DFT results

Within r2SCAN+rVV10, WF6 on fluorinated m-HfO2(001) (7.6 bridging F/nm²) (0.95 intact molecules per nm²) (remark: one of several forms of this termination; the surface is metastable, as it has a lower form) is found to have a surface distortion energy of 1.66 eV, an adsorbate contribution to the deformation energy of 3.25 eV, an adsorbate-surface interaction energy relative to the deformed fragments of -6.46 eV and a change in nonlocal dispersion energy on adsorption of -0.53 eV. Within PW6B95-D3(BJ)//ωB97X-D3(BJ), the protolytic elimination of CH4 from Ga(CH3)3 + HCOOH to form Ga(HCOO)(CH3)2 in the gas phase is found to have an enthalpy change of the reaction at 298 K of -159.9 kJ mol⁻¹. The band of the antisymmetric Ru-C stretch of CH bonded to two C and Ru (mixed with the skeletal bend at CH bonded to two C and Ru; one mode per cell) at the reacting site after the step O-H* + Ru(EtCp)(dmpd) → O-Ru(EtCp)* + Hdmpd (dmpd = 2,4-dimethylpentadienyl) on low-cristobalite SiO2(101) (single-silanol coverage: 4.9 nm⁻²) (computational cell 1.6 nm² in area) was studied in rev-vdW-DF2 (remark: not checked against measurements; the product may have lower forms), where its absolute IR intensity A per cell (E-field perpendicular to the surface) equals 2.0 km/mol. gaseous Ru(OMe)⁻ (quintet, anion of: methoxoruthenium) was studied in B2GP-PLYP-D3(BJ)//ωB97X-D3(BJ) (remark: the triplet is spin-contaminated, so the true gap may differ much; a ground state's spin is unsure), where its quintet-to-triplet electronic energy change equals 0.28 eV. the gas-phase dissociation CoCl⁻ → Co + Cl⁻ was studied in ωB97M-V//ωB97X-D3(BJ) (remark: not checked against measurements; the double hybrid and the other functionals disagree), where its fragmentation energy at 0 K equals 1.93 eV. Within r2SCAN+rVV10, pseudomorphic Mg on Hf(0001) is found to have an epitaxial strain vs. relaxed hcp (0001) of the film material (tension > 0) of 0.3 %. gaseous PhNHMe⁺ (doublet, cation of: N-methylaniline) was studied in ωB97X-D3(BJ), where its net Hirshfeld charge on the CH3 fragment equals 0.24 e, its net Hirshfeld charge on the NH fragment equals 0.18 e, its Hirshfeld net atomic charge of the C with no bonded H neighbors equals 0.10 e, its Hirshfeld q_min(CH) equals 0.08 e, its most positive Hirshfeld charge on a single CH group equals 0.14 e and its Hirshfeld spin population on the CH3 group equals 0.05. an isolated Al atom on TiN(111) capped with a complete layer of O on the lattice sites of the next N layer was studied in r2SCAN+rVV10 (remark: this method missed its lab check on barriers; an idealized termination), where its adatom migration barrier for hopping in the most favorable direction equals 0.679 eV. Within r2SCAN+rVV10, GaMe2(OiPr) adsorbed on hydroxylated α-Al2O3(0001), with 15.3 bridging OH per nm² (0.73 intact molecules per nm²) is found to have a shortest adsorbate–surface Ga–O distance of 2.04 Å, a minimum H-bond length, surface O-H···O (H···acceptor distance) of 1.56 Å, a largest Ga-O bond length change upon adsorption of 0.098 Å and a largest Ga-C bond length change upon adsorption of 0.028 Å. Within rev-vdW-DF2, solid Cu2(C9H18N2)2(OtBu)2 (C9H18N2 has SMILES CC(C)N1[C-]=[N+](C(C)C)CC1) (molecular crystal in the P21/c structure, primitive cell of 2 formula units) is found to have an average Cu-C bond distance of 1.841 Å, an average Cu-O bond distance of 1.977 Å, a smallest intermolecular H–H separation of 2.18 Å, a shortest intermolecular carbon–hydrogen contact distance of 2.86 Å, a shortest intermolecular oxygen–hydrogen contact distance of 2.65 Å and a shortest intermolecular copper–carbon contact distance of 4.13 Å. Within B3LYP-D4/C-PCM, the second intermediate in the aqueous oxidation of the Si-H bond of Si(OH)3-H by peracetic acid (3 further explicit waters, etchant at 1 mol/L, multistep oxidation; at this point: adduct) is found to have a length of the Si–H bond to the leaving group of 1.478 Å. Within PBEsol on r2SCAN geometries, the (111) intrinsic stacking fault in a zinc-blende ZnSe0.5S0.5 random alloy (segregation not included) (remark: the same calculation in r2SCAN missed its lab check) is found to have a specific fault energy of 15.2 mJ/m². Within RPBE, grain-boundary N in bcc W, S3 (112)[1-10] symmetric tilt boundary (1 solute atom per 0.74 nm²) (remark: only its sign in r2SCAN was checked against measurements) is found to have a change in Griffith work of interfacial separation per solute atom (Rice-Wang, negative if embrittling), solute kept at the site where cleavage finds it of -1.38 eV. Within DFT-r2SCAN, slip on (010) with slip vector [100] in PtGe (platinum monogermanide) (Pnma) (1.86 Å gap between the atomic planes sheared past each other, unit cell with b < a < c) is found to have a magnitude of the slip displacement vector of 5.773 Å. acetylacetonate ligand transfer to the Al/Rh-terminated RhAl(110) surface (AlH(acac)* → AlH* + acac*) (acac: acetylacetonate) was studied in r2SCAN+rVV10//rev-vdW-DF2 (remark: the same calculation in rev-vdW-DF2 missed its lab check; the saddle has no imaginary mode on a rigid slab; DFT didn't follow the whole path), where its activation energy from the adsorbed reactant equals 2.30 eV. Within rev-vdW-DF2//r2SCAN+rVV10, the etch step (*Ge)GeHCl2 + HF(g) → *GeH + GeHCl2F(g) (HF breaking the last Ge-Ge back bond) on Ge(111), with one H on each top Ge atom (1.25 nm² cell) (remark: r2SCAN+rVV10 missed its lab check on barriers) is found to have an Ea (from the adsorbed state) of 1.95 eV, an energy of the transition state with respect to the infinitely separated reactants of 1.69 eV and an Ea,rev (from adsorbed products) of 1.60 eV.